Calculated properties

| Formula | Space group | Case | Method | Remark | Result |
|---|---|---|---|---|---|
| Co/Si-terminated CoSi(100) with one Co atom 3.0 Å below the surface replaced by H | - | H against the vacancy wall, formation of the vacancy counted | RPBE on rescaled rev-vdW-DF2 geometries | the same calculation in rev-vdW-DF2 missed its lab check on pure metals; the clean slab may be magnetic | E$_{sub}$(H_Co), references ½ H$_{2}$ gas and FM solid Co 1.81 eV |
| H-terminated Ge(111) | - | reaction SnCl2(g) + H* → SnHCl2* (insertion in a surface bond) at a surface Ge atom, A = 1.25 nm² per surface cell | r2SCAN+rVV10 | - | transition-state interatomic distance of the Sn–Ge bond made in the reaction 2.74 Å; transition-state interatomic distance of the Sn–H bond made in the reaction 1.89 Å; TS bond length of the Ge–H bond that is cleaved 2.15 Å; lower bound on the imaginary vibrational wavenumber of the transition state 243 cm-1 |
| the aqueous cleavage of the Si-Si bond of Si(OH)3-SiH2PH2 (a cluster model of phosphorus-doped silicon) by OH⁻ | - | 3 further explicit waters, etchant at 1 mol/L, associative path | r2SCAN-D4/SMD//B3LYP-D4 | this method missed its lab check | ΔG‡(25 °C, largest rise from reactants or any earlier minimum) 55.6 kJ/mol; log10 of the per-bond transition state theory rate in s⁻¹ at 25 °C in 1 M etchant 3.1 |
| O diffusion toward the bulk at the Pt(111) surface | - | 4.2 at./nm² of adsorbed O (2 per simulation cell), surface-to-subsurface migration of the weakest-bound atom between its most stable sites, final depth up to 2.15 Å, others as surface spectators | r2SCAN+rVV10 + harmonic transition-state theory on rescaled rev-vdW-DF2 geometries and vibrations | not checked against measurements | decadic logarithm of the 200 °C rate coefficient in s⁻¹ -3.8; decadic logarithm of the 300 °C rate coefficient in s⁻¹ -0.9; decadic logarithm of the 400 °C rate coefficient in s⁻¹ 1.1 |
| zinc-blende ZnSe | F$\bar{4}$3m | Se$_{\mathrm{Zn}}$ defect, μ$_{tot}$(q = +1) = 1 μB, μ$_{tot}$(q = 0) = 0 μB | HISS | such values missed their lab check | photon energy of vertical emission on electron capture at charge +1, if radiative 1.61 eV; vertical optical ionization energy, electron to the conduction band, initial charge state 0 2.62 eV; photon energy of vertical emission on hole capture at charge 0, if radiative 0.25 eV; vertical excitation energy from the VBM to the defect level, initial charge state +1 1.25 eV |
| amorphous Ga-Zn mixed oxide with a molar Ga-to-Zn ratio of 1:2 | - | Zn atom (with a share of the trapped electrons; neighbours O at 1.97, 2.09 and 2.10 Å; nearest metal Zn at 2.43 Å; 1.48 Å from the defect) at an O vacancy with one H 2.6 Å away (charge -1; as H on metal; the missing O was bonded to 4 Zn; the metals nearest to the vacant site are Zn at 1.5 Å, Zn at 1.6 Å, Zn at 1.8 Å, Zn at 2.1 Å and Zn at 3.5 Å) | LAK ΔSCF on r2SCAN geometries | not checked against measurements; a learned potential made the glass; metals trap two of the electrons, and in HSE06 such forms are almost never as stable as charge +1; without the cell's charged background, about 0.2 eV higher per unit of positive charge | core-electron binding energy shift ΔCEBE of Zn 2p from the Zn mean in the defect-free film 0.03 eV |
| polar orthorhombic (Pca21) ZrO2 with Sc on 3.12% of the cation sites and V on 3.12% of the cation sites | - | stress-free, one quasi-random Zr30ScVO64 cell, lowest unconstrained path found for polarization reversal in 32 formula units | HSE06 on r2SCAN+rVV10 geometries | - | calculated energy gap (at the transition state) 3.7 eV |
| dissociation of Rh(cyclo[C(CHCH$_{3}$)CHCHCHCH])(CHD)* into Rh(CHD)* and cyclo[C(CHCH$_{3}$)CHCHCHCH]* on the Rh(111) surface | - | chd: 1,3-cyclohexadiene | optB88-vdW//rev-vdW-DF2 | the same calculation in rev-vdW-DF2 missed its lab check; an adsorbate's ring lies on the surface, and has nearly left its metal | intrinsic activation energy of the surface step, from the adsorbed reactant 0.62 eV |
| amorphous oxide with a metal composition of In:Ga:Zn = 1:4:1 | - | Ga atom (neighbours O at 1.86, 1.86, 1.88 and 1.90 Å; nearest metal Ga at 2.90 Å; 3.8 Å from the defect) at an O vacancy (charge +1; the missing O was bonded to 2 Ga and 1 Zn; nearest metals Ga at 1.7 Å, Zn at 1.7 Å, Ga at 2.9 Å, Ga at 3.1 Å and Ga at 3.3 Å) | LAK on r2SCAN geometries | not checked against measurements; a learned potential made the glass; the isotropic part lacks core polarization; this form is never the stable one in HSE06 | ⁶⁹Ga isotropic HFC constant 48.6 MHz; smallest-magnitude principal component of the ⁶⁹Ga HFC tensor 45.5 MHz; ⁶⁹Ga hyperfine principal value (intermediate in magnitude) 47.0 MHz; ⁶⁹Ga hyperfine coupling A$_{zz}$ (largest-magnitude principal value) 53.4 MHz |
| ZrSi$_{2}$ | Cmcm | Sn$_{\mathrm{i}}$ defect | PBEsol on r2SCAN geometries | not checked against measurements; it pushes an atom of Si off its site | E$_{sol}$(Sn) vs. bulk Sn 3.81 eV |
| ZrB$_{2}$ | P6/mmm | F$_{\mathrm{i}}$ defect, F$_{2}$ partial pressure of 1 bar, provided no compound precipitates | RPBE on rescaled r2SCAN geometries | not checked against measurements | log₁₀ solubility of F (F/host atomic ratio) at 100 °C -49.4; log₁₀ solubility of F (F/host atomic ratio) at 400 °C -29.6; log₁₀ solubility of F (F/host atomic ratio) at 800 °C -20.3 |
| CH$_{3}$CHCH$_{2}$(ads) → CH$_{2}$CHCH$_{2}$(ads) + H(ads) on Si-terminated PtSi(011), axes b < a < c, at an Si precoverage of 15.8 nm⁻² | - | in-plane cell area 1.58 nm² | harmonic transition-state theory on RPBE//rev-vdW-DF2 | the barrier may be too high, as the path starts above the reactants' lowest state; the surface itself rearranges; the search may have missed a lower arrangement of the layer | log10 of the fraction of gas-phase collisions with the surface that lead to reaction at 300 °C -10.9 |
| the reaction Al(iPr-amd)(CH3)* → Al(iPr-amd)* + CH3* on Al-terminated NiAl(100) | - | iPr-amd: N,N'-diisopropylacetamidinate | RPBE//rev-vdW-DF2 | this method puts whole depositions too far uphill | energy change of the surface reaction, each species adsorbed on its own 0.04 eV |
| protolysis reaction Ga(CH$_{3}$)$_{3}$(g) + CH$_{3}$C(O)OH(g) → Ga(CH$_{3}$C(O)O)(CH$_{3}$)$_{2}$(g) + CH$_{4}$(g) | - | - | PBE0-D3(BJ)//ωB97X-D3(BJ) | the same calculation in ωB97M-V missed its lab check on activation energies | Δ‡H at 298 K (singlet PES, referenced to separated reactants) -38.8 kJ/mol |
| Ir₁/h-BN monolayer (single adatom) | - | - | transition-state theory on r2SCAN+rVV10 | this method missed its lab check on barriers; the search for paths was incomplete; functionals disagree on its spin | jump rate per path along the easiest diffusion direction at 25 °C 3.7e+09 s⁻¹; jump rate per path along the easiest diffusion direction at 100 °C 1.4e+10 s⁻¹; jump rate per path along the easiest diffusion direction at 250 °C 6.5e+10 s⁻¹ |
| CHC(CF3)(O)O adsorbed on Ir(100) | - | - | optB88-vdW//rev-vdW-DF2 | the same calculation in rev-vdW-DF2 missed its lab check | E$_{form}$ using CH$_{4}$, H$_{2}$O, HF and H$_{2}$ gases as references 4.82 eV |
| Ni(Me-amd)2 adsorbed on Ni/Si-terminated NiSi(111) precovered with 3.9 I per nm² | - | 1.54 nm² cell, Me-amd: N,N'-dimethylacetamidinate | optB88-vdW//rev-vdW-DF2 | the same calculation in rev-vdW-DF2 missed its lab check on clean surfaces; the surface itself rearranges; the layer rearranges into a higher form than its reference, and a lower one may exist; an adsorbed state may be short-lived; it may split as it lands | chemisorption or physisorption energy (negative if bound) -3.79 eV; weakening of adsorption relative to the clean surface (positive if weaker) 1.17 eV |
| reaction Ti(CH3)2Cp2* → Ti(CH2)(CH3)Cp2* + H* on Si-terminated C54-TiSi2(111) precovered with 3.9 N(CH3)2 per nm² | - | in-plane cell area 1.82 nm² | harmonic transition-state theory on r2SCAN+rVV10//rev-vdW-DF2 | the same calculation in rev-vdW-DF2 missed its lab check on clean surfaces' barriers; the barrier may be too high, as the path starts above the reactants' lowest state; the layer rearranges into a higher form than its reference, and a lower one may exist; the search may have missed a lower arrangement of the layer; only an estimate, as no saddle converged; may be too fast, as any rise to the separated fragments isn't counted | log10 of the forward rate coefficient in s⁻¹ at 200 °C -10.5; log10 of the forward rate coefficient in s⁻¹ at 300 °C -6.8; log10 of the forward rate coefficient in s⁻¹ at 400 °C -4.1; log10 of the reactive sticking coefficient at 300 °C, neglecting site blocking by the layer -19.3 |
| SiH$_{2}$Br$_{2}$ + H$_{2}$ → SiH$_{3}$Br + HBr (gas-phase protonolysis) | - | - | transition-state theory with Eckart tunneling on ωB97M-V//ωB97X-D3(BJ) | this method missed its lab check on rates | log10 of the fraction of collisions leading to reaction at 100 °C (high-pressure limit) -32.6; log10 of the fraction of collisions leading to reaction at 200 °C (high-pressure limit) -26.4; log10 of the fraction of collisions leading to reaction at 300 °C (high-pressure limit) -22.3; log10 of the fraction of collisions leading to reaction at 400 °C (high-pressure limit) -19.4 |
| Ag on Al sites at the (211) twin boundary in θ-CuAl$_{2}$ | - | 1 solute atom per 0.74 nm² | DFT-PBEsol | not checked against measurements | Rice-Wang change in work of separation per solute atom, solute at its most stable site on either fracture surface (negative if embrittling) -0.23 eV |
| otherwise H-covered 3C-SiC(001)-2×1 | - | reaction SiH3* + H* → SiH2* + H2(g) (elimination from an adsorbed fragment; the group's H leaves with the other site's H) at the two atoms of one dimer (Si-SiH3 and Si-H), 1.52 nm² cell | r2SCAN+rVV10 | the path's product lies well above the lowest | ZPE(separated products) − ZPE(initial state) -0.18 eV |
| bare molybdenum (110) substrate | - | band of the twist of CH2 bonded to two Mo and O (one mode per cell) at the reacting site after the step OMe* → H2C=O* + H* (earlier: OMe is adsorbed alone), in-plane cell area of 1.1 nm² | r2SCAN+rVV10 | not checked against measurements; the product may have lower forms | infrared intensity per cell for polarization perpendicular to the surface 0.1 km/mol |
| the aqueous cleavage of the Si-N bond of Si(NH2)2(OH)-NHSiH3 (a cluster model of silicon nitride) by acid hydrolysis with H3O⁺ | - | 2 further explicit waters, etchant at 1 mol/L, an alternative to the lowest path found, associative path | PBE0-D3(BJ)/SMD//B3LYP-D4 | this method missed its lab check; the vibrations don't confirm a saddle; ωB97M-V's Si-N barriers are far below those from measured etch rates | ΔG‡(25 °C, largest rise from reactants or any earlier minimum) 69.7 kJ/mol |
| amorphous oxide with a metal composition of In:Ga:Zn = 2:1:2 | - | O atom (bonded to 1 In and 2 Ga; 3.56 Å from the defect) at interstitial H (charge -1; as H on metal; nearest metals Ga at 1.7 Å, In at 1.8 Å, Zn at 3.0 Å, In at 3.0 Å and Zn at 3.1 Å) | DFT-r2SCAN | not checked against measurements; a learned potential made the glass; usually not the lowest form at this charge; includes a lasting rearrangement of the glass; without the cell's charged background, about 0.2 eV higher per unit of positive charge; with the core hole its sign may differ | initial-state oxygen 1s core-electron binding energy minus its mean value in the film without defects -0.01 eV; initial-state ΔBE(O 1s) vs. the same atom without the defect -0.08 eV |
| hydroxylated anatase TiO2(001), with 4.7 terminal OH per nm² | - | surface Ti atom (bonded to 5 O, and to N of the adsorbate; 1.6 Å below the adsorbate-free surface's top heavy atom) beside intact adsorbed aniline, coverage 0.78 per nm² | r2SCAN+rVV10 | the real surface's full reconstruction is left out | smallest bond length d(Ti–O) 1.83 Å; longest Ti–O bond length 2.00 Å; bond length between surface Ti and adsorbate N 2.30 Å |
| intermediate in the gas-phase exchange of ligands between ReF$_{6}$ and Al(CH$_{3}$)$_{2}$Cl to give ReClF$_{5}$ and Al(CH$_{3}$)$_{2}$F | - | doublet, with both the old and the new bonds | ωB97X-D3(BJ) | - | r_Re–F (bond cleaved in the reaction) 2.07 Å; Mayer bond order of the Re–F bond broken in the reaction 0.47; r_Al–Cl (bond cleaved in the reaction) 2.30 Å; Mayer bond order of the Al–Cl bond broken in the reaction 0.57; Re–Cl separation for the bond created by the reaction 2.50 Å; rhenium-chlorine bond order from Mayer analysis for the bond that the reaction forms 0.66 |
| glassy Ga$_{2}$O$_{3}$ | - | O atom (bonded to 3 Ga; 3.19 Å from the defect) at an O vacancy (charge +2; the missing O was bonded to 3 Ga; nearest metals Ga at 1.7 Å, Ga at 2.1 Å, Ga at 2.8 Å, Ga at 3.1 Å and Ga at 3.6 Å) | HSE06 on r2SCAN geometries | such values missed their lab check; a learned potential made the glass; includes a lasting rearrangement of the glass | ¹⁷O C_Q 2.99 MHz |
| (Zn, Ge)-codoped AlN in the rocksalt structure (16.7% and 16.7% of cation sites, respectively) | - | relaxed lattice parameters and positions (zero stress), one Al$_{32}$Zn$_{8}$Ge$_{8}$N$_{48}$ SQS, no configurational averaging | DFT-r2SCAN | the same calculation in r2SCAN+rVV10 missed its lab check | relative energy with respect to the wurtzite phase 535.9 meV per formula unit |
| O-site-doped InGaZnO$_{4}$ (R3m, I/(I + O) = 1.56 at.%, N_I = 7.7×10²⁰ cm⁻³) | - | layered host with Ga and Zn in separate planes, neutral periodic dopants, site surrounded by 1 Ga and 3 Zn, undoped r2SCAN lattice kept, no SOC | DFT-r2SCAN | not checked against measurements | E$_{F}$ − E$_{C}$ 1.021 eV |
| [Rh(SO$_{4}$)(H$_{2}$O)$_{5}$]⁺(aq) | - | octahedral, singlet, ligand bound by 1 sulfuryl O; ligand, in any protonation state: sulfate | B3LYP-D4/C-PCM with no outer waters | - | highest harmonic vibrational frequency 3773 cm-1 |
| wurtzite ZnO | - | v$_{\mathrm{Zn}}$-S$_{\mathrm{O}}$, charge +1, spin 1/2, about C1 symmetry, nucleus: Zn with 3 O at 1.92 to 1.93 Å and 1 S at 2.69 Å, 2.69 Å from the atom with the most spin | DD-PBE0 on HSE06 geometries | - | zinc-67 nuclear quadrupole coupling constant (NQCC) 45.6 MHz; atomic spin population (Voronoi partitioning) 0.060 electrons |
| MgO | Fm$\bar{3}$m | v$_{\mathrm{Mg}}$-F$_{\mathrm{O}}$, charge +1, spin 1, about Cs symmetry, nucleus: O with 5 Mg at 2.12 to 2.23 Å, with the most spin | r2SCAN on HSE06 geometries | HSE06, which gave the structure, may spread the hole too far; in a test radical the isotropic part was over 25% off the all-electron value | isotropic ¹⁷O hyperfine constant A$_{iso}$ -38.1 MHz; ¹⁷O anisotropic hfi parameter (A∥ − a)/2 -44.9 MHz |